Simulation summary

barium indium oxide [Pmm2, orthorhombic], Cd dopant on an In site (6-fold site), 12.5% Cd-doped / TASK (remark: doubtful: the moment doesn't fit the electron count, so bands are partly filled on this k-mesh) / total spin magnetic moment of the cell 0.555 μ_B / largest atomic spin magnetic moment 0.087 μ_B
wurtzite GaP [P63mc], Ca substituting for Ga, 1 in 18 / HSE06 hybrid DFT (remark: doubtful) / total spin magnetic moment of the cell 1 μ_B
VNbO4 (vanadium niobium oxide) [Pmma, orthorhombic], neutral O vacancy defect (next to 2 Nb and 1 V), supercell size: 24 atoms / HISS / total spin magnetic moment of the cell 4 μ_B / largest atomic spin magnetic moment 1.474 μ_B
Mg2ScBiO6 (magnesium scandium bismuth oxide) [R3, rhombohedral], Sn dopant on a Bi site, substitution level 1/4 / DFT (PBEsol) / total spin magnetic moment of the cell 1 μ_B / largest atomic spin magnetic moment 0.128 μ_B
GaIn7PAs7 [P1, triclinic], neutral In vacancy defect (site 3 of 7), supercell size: 32 atoms / DFT (PBEsol) (remark: doubtful) / total spin magnetic moment of the cell 0.401 μ_B / largest atomic spin magnetic moment 0.086 μ_B
Al2InAs2Sb [Pm, monoclinic], Ti dopant on an In site (next to 3 As and 1 Sb), substitution level 1/4 / DFT (PBEsol) / total spin magnetic moment of the cell 0.968 μ_B / largest atomic spin magnetic moment 0.706 μ_B
Cu2Sc2Sr3O5Se2 [I4/mmm, tetragonal], neutral Sc vacancy defect, supercell size: 28 atoms / r2SCAN meta-GGA (remark: doubtful: the moment doesn't fit the electron count, so bands are partly filled on this k-mesh) / total spin magnetic moment of the cell 0.865 μ_B / largest atomic spin magnetic moment 0.385 μ_B
rhombohedral scandium trifluoride [R-3c, rhombohedral], neutral F vacancy defect, supercell size: 32 atoms / r2SCAN meta-GGA / total spin magnetic moment of the cell 1 μ_B / largest atomic spin magnetic moment 0.210 μ_B
Al3GaP2As2 [P3m1, trigonal], neutral Al vacancy defect (next to 1 As and 3 P), supercell size: 32 atoms / WC (remark: doubtful: the moment doesn't fit the electron count, so bands are partly filled on this k-mesh) / total spin magnetic moment of the cell 0.757 μ_B / largest atomic spin magnetic moment 0.068 μ_B
CaPS3 [R-3, rhombohedral], neutral P on the S site, supercell size: 40 atoms / rVV10 / total spin magnetic moment of the cell 1 μ_B / largest atomic spin magnetic moment 0.338 μ_B
Sc4CdZnO8 (scandium cadmium zinc oxide) [F-43m, cubic], neutral Cd on the Sc site, supercell size: 28 atoms / TM / total spin magnetic moment of the cell 1 μ_B / largest atomic spin magnetic moment 0.144 μ_B
KAuTe (potassium gold telluride) [P63/mmc, hexagonal], As dopant on a Te site, substitution level 1/8 / DFT-LDA (remark: doubtful) / total spin magnetic moment of the cell 0.284 μ_B / largest atomic spin magnetic moment 0.028 μ_B